DFT results

formula, symmetry, method, remark, Pugh's ratio B/G, longitudinal speed of sound [km/s], shear-wave speed cs [km/s], average elastic wave velocity vm [km/s], Debye temperature (ΘD) [K], minimum lattice thermal conductivity [W/mK]
LaCu₃Au₂, P6/mmm, r2SCAN meta-GGA, "metallic, and in good metals electrons carry most of the heat", 3.33, 3.81, 1.77, 1.99, 226, 0.60
In₄Bi₅, C2/m, r2SCAN+rVV10, "metallic, and in good metals electrons carry most of the heat", 3.59, 2.68, 1.21, 1.36, 129, 0.29
Pr₃OsO₇, Cmcm, r2SCAN meta-GGA, -, 1.90, 5.51, 3.06, 3.41, 418, 1.1
Ba₂Sr₃Ge₃Si₄, P6̄2m, r2SCAN meta-GGA, "metallic, and in good metals electrons carry most of the heat", 1.50, 4.50, 2.67, 2.96, 293, 0.61
Bi2ZnCrO6, P1, r2SCAN+U, -, 2.31, 3.94, 2.07, 2.31, 295, 0.82
La₃Cu₂Zn₂Si₄, Immm, r2SCAN meta-GGA, "metallic, and in good metals electrons carry most of the heat", 1.45, 5.42, 3.25, 3.59, 395, 0.90
YRh₂Ge₂, P4/nmm, r2SCAN meta-GGA, "metallic, and in good metals electrons carry most of the heat", 3.35, 5.06, 2.34, 2.64, 302, 0.80
YAlS₃, Pnma, r2SCAN meta-GGA, -, 2.07, 6.37, 3.45, 3.85, 428, 1.0
Heusler Ni₂CuSb, -, r2SCAN meta-GGA, "metallic, and in good metals electrons carry most of the heat", 5.28, 4.67, 1.82, 2.06, 261, 0.84
Ca₃AgAl₃Si₂, P6̄2m, r2SCAN meta-GGA, "metallic, and in good metals electrons carry most of the heat", 1.23, 6.52, 4.08, 4.49, 488, 1.1
CuIn₄AlSe₈, P4̄2m, r2SCAN+rVV10, -, 1.98, 3.49, 1.92, 2.14, 213, 0.46
Sc₄SiTeSe₂, P2/m, r2SCAN meta-GGA, "metallic, and in good metals electrons carry most of the heat", 1.57, 5.54, 3.25, 3.60, 384, 0.86
La9In3C2, P-3m1, r2SCAN meta-GGA, "metallic, and in good metals electrons carry most of the heat", 1.42, 3.67, 2.21, 2.44, 234, 0.47
Ba₂LaPtO₆, Fm3̄m, r2SCAN meta-GGA, "metallic, and in good metals electrons carry most of the heat", 2.75, 5.20, 2.57, 2.89, 342, 0.91
Mg5NiRh4, P4/mmm, r2SCAN meta-GGA, "metallic, and in good metals electrons carry most of the heat", 1.90, 5.52, 3.07, 3.42, 416, 1.1
SrCaNiF6, P-31c, r2SCAN+U, -, 2.69, 5.26, 2.62, 2.94, 353, 0.95